| Formula | Symmetry | Case | Functional | Remark | Magnetic moment [Bohr magnetons per atom] |
|---|---|---|---|---|---|
| Co3Ag4Cu5 | P3m1 | - | PBEsol | - | 0.42 |
| Co₃Pt₂Al₃ | R3̄m | - | HSE06 | - | 0.77 |
| FeZnPb₂O₆ | R3 | under uniaxial strain of -1.5% in the [0001] direction | r²SCAN | - | 0.41 |
| Y₃MnAl₃Ga₂ | P6̄2m | in the unit cell of Y₃MnAl₃Si₂ | optPBE-vdW | - | 0.29 |
| KNi₄O₅F | Cmmm | - | PBE+U | - | 0.46 |
| Ni3Cu2Co2 | C2/m | - | LDA | - | 0.66 |
| CrMn2Fe | Fm-3m | - | r²SCAN | doubtful | 1.01 |
| U₂NiAgSn₂ | P6̄m2 | - | r2SCAN+SOC | - | 0.96 |